Compound; Case; Functional; Remark; d_W-H [Å]; Shortest W-W bond distance [Å]; d_max(W–W) [Å]; Substrate–adsorbate bond distance d(W–C) [Å]; Substrate–adsorbate bond distance d(W–Si) [Å]
clean W(110) surface; "surface W atom (bonded to H and 10 W, and to C and Si of the adsorbate; 0.1 Å above the adsorbate-free surface's top heavy atom) beside reacted SiMe3(NHSiMe3) (split into C5H16NSi2 (on W) and CH3 (on W)), coverage 0.88 × 10¹⁴ cm⁻²"; r²SCAN+rVV10; other products may be lower; 2.21; 2.73; 3.23; 2.51; 2.67